dissociation of Al(CH3)3* into Al(CH3)2* and CH3* on the Ru(10-15) surface precovered with CH3 at 7.4 nm⁻², 1.35 nm² cell | harmonic transition-state theory on r²SCAN+rVV10//rev-vdW-DF2 (remark: the same calculation in rev-vdW-DF2 missed its lab check on clean surfaces' barriers; a bond is so stretched that an adsorbate may be little more than its pieces; the layer rearranges into a higher form than its reference, and a lower one may exist; an adsorbed state may be short-lived; may be too fast, as any rise to the separated fragments isn't counted) | log10 of the rate constant of the forward reaction in s⁻¹ at 200 °C: 9.1 | log10 of the rate constant of the forward reaction in s⁻¹ at 300 °C: 9.8 | log10 of the rate constant of the forward reaction in s⁻¹ at 400 °C: 10.2
breakdown of CH3OH* into CH3* and OH* on an Rh(111) surface carrying a preadsorbed O layer of 11.9 atoms per nm², 1.01 nm² cell | harmonic transition-state theory on rev-vdW-DF2 (remark: this method missed its lab check on clean surfaces' barriers) | log10 of the rate constant of the forward reaction in s⁻¹ at 200 °C: -12.6 | log10 of the rate constant of the forward reaction in s⁻¹ at 300 °C: -8.1 | log10 of the rate constant of the forward reaction in s⁻¹ at 400 °C: -4.9 | log10 of the reverse reaction rate per site in s⁻¹ at unit coverages and 300 °C: 0.1 | common logarithm of the reaction probability per surface collision from the gas phase at 300 °C, layer blocking not included: -18.6
the reaction Ir(acac)(CO)2* → Ir(CO)2* + acac* on Ir(211) precovered with 6.6 CH3 per nm², 1.82 nm² cell, acac: acetylacetonate | harmonic transition-state theory on optB88-vdW//rev-vdW-DF2 (remark: the same calculation in rev-vdW-DF2 missed its lab check on clean surfaces' barriers; may be too fast, as any rise to the separated fragments isn't counted) | log10 of the rate constant of the forward reaction in s⁻¹ at 200 °C: 11.8 | log10 of the rate constant of the forward reaction in s⁻¹ at 300 °C: 12.1 | log10 of the rate constant of the forward reaction in s⁻¹ at 400 °C: 12.4 | common logarithm of the reaction probability per surface collision from the gas phase at 300 °C, layer blocking not included: 0.0
the reaction SiCl3N(C(CH3)(NCH(CH3)2))(CH(CH3)2)* → SiCl2N(C(CH3)(NCH(CH3)2))(CH(CH3)2)* + Cl* on Ni/Si-terminated NiSi(010) (axes b < a < c) | harmonic transition-state theory on r²SCAN+rVV10//rev-vdW-DF2 (remark: the same calculation in rev-vdW-DF2 missed its lab check on barriers; a lower, chelated state may have been missed) | log10 of the rate constant of the forward reaction in s⁻¹ at 200 °C: 5.7 | log10 of the rate constant of the forward reaction in s⁻¹ at 300 °C: 6.9 | log10 of the rate constant of the forward reaction in s⁻¹ at 400 °C: 7.7
reaction Ru(CH3C(O)CHC(CH2)O)(acac)(CO)2* → Ru(acac)(CO)2* + CH3C(O)CHC(CH2)O* on Al/Ru-terminated RuAl(110), acac: acetylacetonate | harmonic transition-state theory on optB88-vdW//rev-vdW-DF2 (remark: the same calculation in rev-vdW-DF2 missed its lab check on barriers; the barrier may be far too high, as the path may not begin at the reactant's lowest pose) | log10 of the rate constant of the forward reaction in s⁻¹ at 200 °C: 9.3 | log10 of the rate constant of the forward reaction in s⁻¹ at 300 °C: 10.3 | log10 of the rate constant of the forward reaction in s⁻¹ at 400 °C: 11.0 | log10 of the reverse reaction rate per site in s⁻¹ at unit coverages and 300 °C: 4.1
reaction HI* → H* + I* on Mo(110) precovered with 1.1 PhMe per nm², 1.75 nm² cell | harmonic transition-state theory on RPBE//rev-vdW-DF2 | log10 of the rate constant of the forward reaction in s⁻¹ at 200 °C: 12.5 | log10 of the rate constant of the forward reaction in s⁻¹ at 300 °C: 12.6 | log10 of the rate constant of the forward reaction in s⁻¹ at 400 °C: 12.7 | log10 of the reverse reaction rate per site in s⁻¹ at unit coverages and 300 °C: -8.2